Calculated properties

crystal  space group  system  method  result
ordered Mg0.5Zn0.5O  Cm, no. 8  -3% uniaxial strain along [100]  GGA-PBEsol  strain energy E_s 3.869 meV per atom; uniaxial normal stress (compression negative) -3.237 GPa
InGaAl2O6  R3  +0.8% biaxial strain in the (0001) plane  MACE-MPA-0+D3(BJ) (machine-learned potential)  strain energy E_s 1.785 meV per atom; avg. in-plane stress (+ = tension) 3.613 GPa
Sn4Ge3Si3  R3m  +3.6% shear strain between [11-20] and [0001]  SevenNet-0 (machine-learned potential)  strain energy E_s 0.927 meV per atom; tangential stress 0.336 GPa
CoAuIn2  Cmmm, no. 65  +2% biaxial strain in the (100) plane  GGA-PBE  strain energy E_s 5.616 meV per atom; avg. in-plane stress (+ = tension) 2.339 GPa